| compound | system | functional | remark | result |
|---|---|---|---|---|
| low-density a-InGaZnO4 (ρ = 5.53 g/cm³) | O atom (neighbours Ga at 1.78 Å (which has 4 O), In at 1.98 Å (4 O); 3.89 Å from the defect) at an O vacancy (charge +2; the missing O was bonded to 3 In and 1 Zn; nearest metals In at 2.2 Å, In at 2.4 Å, In at 2.8 Å, In at 3.3 Å and Zn at 3.5 Å) | LAK on r2SCAN geometries | such values missed their lab check; a learned potential made the glass; includes a lasting rearrangement of the glass | ¹⁷O quadrupole coupling C_Q (eQV_zz/h) -5.20 MHz; quadrupole asymmetry parameter η 0.73 |
| amorphous In-Ga-Zn oxide (In:Ga:Zn = 2:1:1) | O atom (bonded to 1 Ga and 2 Zn; 3.32 Å from the defect) at interstitial H (charge -1; as H on metal; nearest metals In at 1.8 Å, Ga at 2.4 Å, In at 2.6 Å, In at 3.2 Å and Zn at 3.4 Å) | LAK on r2SCAN geometries | such values missed their lab check; a learned potential made the glass; usually not the lowest form at this charge; includes a lasting rearrangement of the glass | ¹⁷O quadrupole coupling C_Q (eQV_zz/h) 5.00 MHz |
| amorphous phase of In-Ga-Zn-O with 1:2:1 cation stoichiometry | O atom (bonded to 2 Ga and 1 Zn; 3.30 Å from the defect) at an O vacancy (charge 0; the missing O was bonded to 3 Ga; nearest metals Ga at 1.5 Å, Ga at 1.7 Å, Ga at 2.6 Å, Ga at 3.4 Å and Zn at 3.4 Å) | HSE06 on r2SCAN geometries | such values missed their lab check; a learned potential made the glass | ¹⁷O quadrupole coupling C_Q (eQV_zz/h) 3.45 MHz |
| a-In-Zn-O (cation ratio In:Zn = 1:3) | O atom (neighbours Zn at 2.02 Å (which has 4 O), Zn at 2.04 Å (4 O), In at 2.13 Å (5 O), In at 2.57 Å (6 O), In at 2.62 Å (5 O); 1.77 Å from the defect) at an O vacancy (charge +2; the missing O was bonded to 3 In and 1 Zn; nearest metals In at 2.0 Å, In at 2.2 Å, In at 2.6 Å, Zn at 2.8 Å and Zn at 2.9 Å) | LAK on r2SCAN geometries | such values missed their lab check; a learned potential made the glass; includes a lasting rearrangement of the glass | ¹⁷O quadrupole coupling C_Q (eQV_zz/h) -3.53 MHz; quadrupole asymmetry parameter η 0.60 |
| a-Ga-Zn-O (cation ratio Ga:Zn = 5:1) | O atom (bonded to 3 Ga at 1.79 to 1.91 Å), no defects, quench #2 | r2SCAN with semicore states | such values missed their lab check; a learned potential made the glass | ¹⁷O quadrupole coupling C_Q (eQV_zz/h) 5.17 MHz |
| amorphous phase of In-Ga-Zn-O with 2:2:1 cation stoichiometry | O atom (bonded to 2 In and 2 Zn at 1.92 to 2.30 Å), no defects, quench #8 | r²SCAN | such values missed their lab check; a learned potential made the glass | ¹⁷O quadrupole coupling C_Q (eQV_zz/h) 2.60 MHz; quadrupole asymmetry parameter η 0.81 |
| amorphous phase of In-Ga-Zn-O with 3:2:1 cation stoichiometry | O atom (bonded to 3 In and 1 Ga at 1.92 to 2.18 Å), no defects, quench #1 | r²SCAN | such values missed their lab check; a learned potential made the glass | ¹⁷O quadrupole coupling C_Q (eQV_zz/h) 2.20 MHz; quadrupole asymmetry parameter η 0.62 |
| a-Ga-Zn-O (cation ratio Ga:Zn = 2:1) | O atom (neighbours Ga at 1.79 Å (which has 4 O), Ga at 1.98 Å (5 O), Ga at 1.98 Å (5 O); 2.69 Å from the defect) at interstitial H (charge -1; as H on metal; nearest metals Ga at 1.7 Å, Ga at 1.8 Å, Ga at 3.2 Å, Ga at 3.3 Å and Ga at 3.6 Å) | r²SCAN | such values missed their lab check; a learned potential made the glass; usually not the lowest form at this charge; includes a lasting rearrangement of the glass | ¹⁷O quadrupole coupling C_Q (eQV_zz/h) 5.13 MHz; quadrupole asymmetry parameter η 0.73 |
| amorphous phase of In-Ga-Zn-O with 1:1:2 cation stoichiometry | O atom (neighbours Ga at 1.91 Å (which has 4 O), Zn at 2.01 Å (4 O), Zn at 2.06 Å (3 O), In at 2.19 Å (4 O); 2.62 Å from the defect) at an O vacancy holding one H (charge +1; as H on metal; the missing O was bonded to 2 In and 2 Zn; nearest metals Zn at 1.8 Å, In at 2.1 Å, In at 2.3 Å, Zn at 2.5 Å and In at 3.1 Å) | r²SCAN | such values missed their lab check; a learned potential made the glass | ¹⁷O quadrupole coupling C_Q (eQV_zz/h) -3.39 MHz; quadrupole asymmetry parameter η 0.11 |
| a-In-Ga-O (cation ratio In:Ga = 1:1) | O atom (bonded to 4 In at 2.08 to 2.23 Å), no defects, quench #1 | r2SCAN with semicore states | such values missed their lab check; a learned potential made the glass | ¹⁷O quadrupole coupling C_Q (eQV_zz/h) 1.35 MHz |
| amorphous phase of In-Ga-Zn-O with 5:1:6 cation stoichiometry | O atom (bonded to 2 In and 1 Ga at 1.84 to 2.14 Å), no defects, quench #4 | LAK on r2SCAN geometries | such values missed their lab check; a learned potential made the glass | ¹⁷O quadrupole coupling C_Q (eQV_zz/h) 4.52 MHz |
| amorphous phase of In-Ga-Zn-O with 4:2:3 cation stoichiometry | O atom (of a hydroxyl; neighbours In at 2.17 Å (which has 5 O), In at 2.32 Å (6 O), In at 2.43 Å (5 O); H at 0.977 Å; 0.98 Å from the defect) at an O vacancy holding two H (charge +2; as one H on metal and a hydroxyl; the missing O was bonded to 3 In; nearest metals In at 2.1 Å, In at 2.5 Å, Zn at 2.8 Å, In at 2.9 Å and Zn at 3.4 Å) | LAK on r2SCAN geometries | such values missed their lab check; a learned potential made the glass | ¹⁷O quadrupole coupling C_Q (eQV_zz/h) -6.07 MHz; quadrupole asymmetry parameter η 0.55 |
| a-In-Ga-O (cation ratio In:Ga = 1:2) | O atom (bonded to 3 Ga; 2.78 Å from the defect) at an O vacancy (charge +2; the missing O was bonded to 2 In and 1 Ga; nearest metals Ga at 2.1 Å, In at 2.4 Å, In at 2.7 Å, Ga at 3.0 Å and Ga at 3.4 Å) | HSE06 on r2SCAN geometries | such values missed their lab check; a learned potential made the glass | ¹⁷O quadrupole coupling C_Q (eQV_zz/h) 6.25 MHz |
| amorphous In-Ga-Zn oxide (In:Ga:Zn = 1:3:6) | O atom (bonded to 3 Zn at 1.86 to 1.92 Å) (the lower in coupling of 2 such), defect-free, quenched sample 1 | LAK on r2SCAN geometries | such values missed their lab check; a learned potential made the glass | ¹⁷O quadrupole coupling C_Q (eQV_zz/h) 3.32 MHz |
| a-Ga-Zn-O (cation ratio Ga:Zn = 1:2) | O atom (bonded to 1 Ga and 3 Zn; 3.60 Å from the defect) at an O vacancy holding one H (charge +1; as H on metal; the missing O was bonded to 4 Zn; nearest metals Zn at 1.8 Å, Zn at 2.0 Å, Zn at 2.5 Å, Zn at 3.0 Å and Ga at 3.0 Å) | HSE06 on r2SCAN geometries | such values missed their lab check; a learned potential made the glass | ¹⁷O quadrupole coupling C_Q (eQV_zz/h) -1.96 MHz |
| amorphous phase of In-Ga-Zn-O with 3:1:1 cation stoichiometry | O atom (bonded to 2 Ga and 1 Zn; 3.47 Å from the defect) at an O vacancy holding two H (charge 0; as two H on metals; the missing O was bonded to 1 In and 3 Zn; nearest metals Zn at 1.9 Å, Zn at 2.1 Å, In at 2.1 Å, Zn at 2.8 Å and Zn at 3.3 Å) | LAK on r2SCAN geometries | such values missed their lab check; a learned potential made the glass | ¹⁷O quadrupole coupling C_Q (eQV_zz/h) 4.02 MHz |